DD-r²SCANH gives the neutral Zn_Mg defect in HgMg₂Te₅Zn₂ in Imm2, orthorhombic (30-atom supercell) a computed width of the largest electronic gap close to E_F of 1.972 eV and a computed energy gap between occupied and unoccupied states of 1.972 eV. r2SCAN gives Cd₂SSe₄TeZn₄ in Cm, monoclinic a directionally averaged hole effective mass (harmonic mean) of 0.285 m₀ and a formation energy referenced to the Cm phases of Cd₂Zn₄STe₅ and Cd₂Zn₄SSe₅ of 11.32 meV atom⁻¹. HSE06 gives the I_Cl defect in Cl₆Fr₂Pt in Fm-3m, cubic (1 of 24 replaced) a computed width of the largest electronic gap close to E_F of 2.633 eV and a computed energy gap between occupied and unoccupied states of 2.633 eV. HSE06 predicts that a Hg₃S₂Te(0 1 0) slab in Cc, monoclinic (t_film = 13.0 Å) has a computed min. direct gap of 1.052 eV. HSE06 gives the (11-20) surface of RbLiRhF6 in P312 (5.3 Å film) an ionization potential of 8.14 eV. PBEsol gives Cs2K2ZnBi2 in R-3m a directionally averaged hole effective mass (harmonic mean) of 1.199 m₀, a Voigt–Reuss–Hill shear modulus of 5.42 GPa, an isotropic Young's modulus in the Voigt–Reuss–Hill (VRH) scheme of 13.90 GPa, a C11 of 19.19 GPa, a C12 of 7.50 GPa and a C13 of 3.71 GPa. LDA predicts that Bi substituting for Zr (4-fold site) in Zr3TiO8 in Fmm2 (1 in 6) has a total magnetization of the cell of 0.928 μ_B and a largest on-site spin moment of 0.155 μ_B. LDA predicts that a neutral Y-on-In antisite in Y6RhIn2 in P-62m (27-atom cell) has a density of states within about 0.4 eV of the Fermi energy of 1.335 states/eV per atom.